DFT results

| compound | case | method | remark | result |
|---|---|---|---|---|
| an O vacancy near the interface of amorphous HfO2 on amorphous InGa3Zn2O8 | 0.1 Å into the amorphous HfO2 from interface 2, at a site bonded to 2 Hf + 1 In + 1 Zn | HSE06 hybrid DFT | one site in one model; one charge is only metastable; the defect moves or rebonds away from this site; not converged with the cell's size; a lower structure may be missing; this method missed its lab check; includes rebonding | Franck–Condon (vertical) transition level from charge +1 to +2, above E_v of a-InGa3Zn2O8 1.67 eV; ΔQ = (Σ m_i ΔR_i²)^½ between charge states +2 and +1 24.6 amu^½ Å |
| oxygen vacancy near the a-Al2O3/a-InGa3Zn2O8 interface | distance to interface 2 = 0.4 Å, in a-Al2O3, nearest neighbors 2 × Al, 1 × Ga, 1 × In | HSE06 hybrid DFT | one site in one model; a metastable level; a nearby site is lower; a lower state of another sort isn't counted; this method missed its lab check; includes rebonding | Franck–Condon (vertical) transition level from charge 0 to +1, above E_v of a-InGa3Zn2O8 1.00 eV; Franck-Condon shift in the final state of the 0 → +1 charge transition 1.74 eV; ΔQ = (Σ m_i ΔR_i²)^½ between charge states +1 and 0 7.8 amu^½ Å |